Compound & System & Method & Remark & Result \\
\hline
free-standing (001) slab of polar orthorhombic (Pca21) HfO$_{2}$ with 4 cation layers & c as the polar axis, uptake of 2 H$_{2}$O per surface plus transfer of 1 H⁺ from the positive to the negative surface, cell area 26 Å² & r²SCAN+rVV10 & not checked against measurements & average cation–OH bond length for 2-fold coordinated OH on the negative polar surface 2.18 Å; Bader charge averaged over OH species bonded to 2 cations at the surface with negative bound charge -0.68 e; mean bond distance of H$_{2}$O with 1 neighboring cation at the surface with negative polarization charge 2.24 Å; average Bader charge of H$_{2}$O coordinated to 1 cation on the negatively polarized surface -0.02 e \\
a free-standing (111) film of 8 cation layers cut from polar orthorhombic (Pca21) ZrO2 & polar axis c, with 4 H2O taken up on each face per 46 Å² cell & r²SCAN+rVV10 & not checked against measurements & mean bond distance to the cations for 2-coordinate OH on the positively polarised face 2.22 Å; average QTAIM charge of OH with 2 cation neighbors at the surface with positive polarization charge -0.71 e; mean bond distance to the cations for 3-coordinate OH on the positively polarised face 2.31 Å; average QTAIM charge of OH with 3 cation neighbors at the surface with positive polarization charge -0.72 e; d$_{avg}$(H$_{2}$O–cation) for 1-coordinate H$_{2}$O at the positive polar surface 2.40 Å; mean Bader charge of H$_{2}$O ligands bound to 1 cation on the face at the positive end of the polarization -0.02 e \\